Calculated properties

NdLiGeO₄ [#60] by r2SCAN meta-GGA -> B_0 137 GPa
MnCu₂Te₂ [#216] by r2SCAN+rVV10 -> B_0 68 GPa
SrLiBS₃ [#62] by r2SCAN meta-GGA -> B_0 38 GPa
AlGa₃N₄ [#6] by r2SCAN+rVV10 -> B_0 204 GPa
Sn₃Sc₅ [#193] by r2SCAN meta-GGA -> B_0 77 GPa
Dy₂SbSe [#59] by r2SCAN+rVV10 -> B_0 77 GPa
VNa₂F₅ [#14] by r2SCAN+rVV10 -> B_0 51 GPa
Sc3TaRu4 [I4/mmm] by r2SCAN meta-GGA -> B_0 183 GPa
melilite-type V₂CoK₂O₇ by r2SCAN+U -> B_0 42 GPa
NiCa₂TeO₆ [#14] by r2SCAN+U+rVV10 -> B_0 156 GPa
Bi₃Ba₂RbO₉ [#164] by r2SCAN meta-GGA -> B_0 120 GPa
IrW₂Ti₈ [#12] by r2SCAN meta-GGA -> B_0 158 GPa
MoTi₃B₄ [#6] by r2SCAN meta-GGA -> B_0 243 GPa
Cu₄La₅As₄O₄Cl₂ [#139] by r2SCAN meta-GGA -> B_0 84 GPa
Al₂GaP₃ [#9] by r2SCAN+rVV10 -> B_0 91 GPa
C15 Cr₂Ti by GGA-PBEsol -> B_0 215 GPa; vs experiment: Cr2Ti (C14, P63/mmc): bulk modulus 159 GPa
Ta₅As₄ [#87] by r2SCAN+rVV10 -> B_0 141 GPa
InIrLu₂ [#225] by r2SCAN+rVV10 -> B_0 114 GPa
Zr₈MgY₇N₁₆ [#2] by r2SCAN meta-GGA -> B_0 213 GPa
TaLaCa₂O₆ [#7] by r2SCAN+rVV10 -> B_0 144 GPa
Zn8Se7S [F-43m] by r2SCAN meta-GGA -> B_0 67 GPa
V2O3(SeO4)2 [P21/c] by r2SCAN meta-GGA -> B_0 40 GPa
Cu₃IrLa₂ [#166] by r2SCAN meta-GGA -> B_0 104 GPa
Ag₂K₂GeSe₄ [#70] by r2SCAN meta-GGA -> B_0 22 GPa
Cu₁₆Mg₆Si₇ [#225] by r2SCAN meta-GGA -> B_0 123 GPa
NbCuO₃F [#2] by r2SCAN+U -> B_0 94 GPa
CuGd₃O₆ [#36] by r2SCAN+U -> B_0 134 GPa
Ir₄TaMg₃ [#123] by r2SCAN meta-GGA -> B_0 193 GPa
PtTe [#166] by r2SCAN+D4 -> B_0 65 GPa
ZnCu₄Pt₃ [#71] by r2SCAN meta-GGA -> B_0 197 GPa
TaTiN₂ [#123] by r2SCAN+rVV10 -> B_0 333 GPa
TlY₂Te [#63] by r2SCAN+rVV10 -> B_0 67 GPa